{"compound": "O vacancy with 2 N in place of 2 O beside it near the interface of monoclinic HfO2(001) on amorphous SiO2", "system": "located in the monoclinic-phase HfO2, 0.7 Å off interface #1", "method": "HISS", "remark": "one site in one model; a metastable level in HSE06; involves a charge at which two N have bonded as N2 or its anion; the defect moves or rebonds away from this site; the same calculation in HSE06 missed its lab check", "transition level above valence band of monoclinic HfO2 (+5/+4) [eV]": 2.58}
{"compound": "O vacancy near the interface of a nitrogen-treated SiO2 layer on Si(001)", "system": "Δz = 0.9 Å into Si from interface 1, site with coordination 2 (all Si)", "method": "r2SCAN meta-GGA", "remark": "one site in one model; one charge is only metastable; the same calculation in HSE06 missed its lab check", "transition level above valence band of Si (0/-1) [eV]": 2.62, "transition level above valence band of Si (0/-2) [eV]": 1.92, "transition level above valence band of Si (-1/-2) [eV]": 1.22}
{"compound": "amorphous multicomponent oxide with In, Ga and Zn cations in a mole ratio of 2:3:1", "system": "O atom (bonded to 1 In, 1 Ga and 2 Zn; 2.93 Å from the defect) at an O vacancy with one H 2.5 Å away (charge -1; as H on metal; the missing O was bonded to 2 Ga and 1 Zn; the metals nearest to the vacant site are Ga at 1.4 Å, Zn at 1.6 Å, Ga at 2.9 Å, Ga at 3.4 Å and Zn at 3.4 Å)", "method": "LAK on r2SCAN geometries", "remark": "such values missed their lab check; a learned potential made the glass; metals trap two of the electrons, and in HSE06 such forms are almost never as stable as charge +1", "quadrupole coupling C_Q of ¹⁷O [MHz]": 1.79}
{"compound": "HfO2", "space_group": "Pca21", "system": "La on Hf's site next to Y on Hf's site, charge -1, spin 1/2, about C1 symmetry", "method": "r2SCAN on HSE06 geometries", "remark": "this charge is never the stable one; the electron may be partly the host's own", "net spin on all the Hf atoms [electrons]": -0.01, "net spin on all the La atoms [electrons]": 0.04, "net spin on all the O atoms [electrons]": 0.98, "net spin on all the Y atoms [electrons]": -0.01}
{"compound": "Si-I", "system": "pair made of substitutional Pt and substitutional Sb (PtSi–SbSi), ground-state configuration in each charge state", "method": "HSE06 hybrid DFT", "remark": "the spin is unsure", "lowest principal value of the elastic dipole (positive if it expands the crystal) (charge -1, Fermi level at the valence band top) [eV]": -3.5, "middle principal value of the elastic dipole (positive if it expands the crystal) (charge -1, Fermi level at the valence band top) [eV]": 10.9, "highest principal value of the elastic dipole (positive if it expands the crystal) (charge -1, Fermi level at the valence band top) [eV]": 11.4}
{"compound": "rhombohedral perovskite LaAlO3", "system": "pair made of N at the O position and a vacant O site (NO–VO), ground-state configuration in each charge state", "method": "r2SCAN meta-GGA", "remark": "rough, as the host's stress is far from linear; the supercell may bias an open shell's anisotropy; not checked against measurements", "slope of the formation energy with tensile biaxial strain in the (001) plane (charge 0) [meV/%]": -15, "slope of the formation energy with tensile strain under uniaxial stress along [100] (charge 0, minimum over orientations) [meV/%]": -58, "slope of the formation energy with tensile strain under uniaxial stress along [100] (charge 0, maximum over orientations) [meV/%]": 41}
{"compound": "S/Mo(110) at a coverage of 7.2 atoms/nm²", "system": "recoil ejection of MoS from the surface, outward-normal kick to the whole MoS group incl. shared ligands, 10 Mo-Mo, 1 Mo-S and 3 S-Mo bonds to the surface, Mo 1.72 Å below the highest atom, 0.84 nm² cell, 0 K", "method": "r2SCAN molecular dynamics", "remark": "this method missed its lab check on differences between elements' cohesive energies; it passes close to another atom; the threshold for a recoil of one of its atoms alone could be quite different", "threshold recoil energy [eV]": 11.1, "ratio of the threshold recoil energy to the frozen-atom removal energy": 1.09}
{"compound": "α-cristobalite SiO2(101) with 4.9 single silanols per nm²", "system": "C atom (in C12H31GaN3; bonded to 3 H and C; C-C 1.51 Å) of reacted Ga(NEt2)3 (turned into C12H31GaN3 (with H from the slab, on O)), coverage 0.61 per nm²", "method": "r2SCAN on r2SCAN+rVV10 geometries", "remark": "other products may be lower", "Bader charge of C (ground state) [e]": 0.04, "Bader charge of C (with the core hole, counting its charge) [e]": -1.11, "adsorbate's gain of Bader electrons with the core hole (which overstates the charge transfer)": 0.08}